First-principles data

* Si2CN4 in Aea2, Co on C's site: DFT-r2SCAN (remark: this charge state isn't settled) nearest-neighbour distance dNN of Co (neighbour: N), charge +1 1.65 Å, Co displacement from the ideal lattice site, charge state +1 1.01 Å, nearest-neighbour distance dNN of Co (neighbour: N), charge -1 1.67 Å, Co displacement from the ideal lattice site, charge state -1 0.73 Å